DFT results

orthorhombic VTi2Ge6(001) surface (C222, orthorhombic), slab thickness = 6.7 Å
functional: DFT (r2SCAN)
DOS within ~0.2 eV of E_F: 0.937 states/eV per atom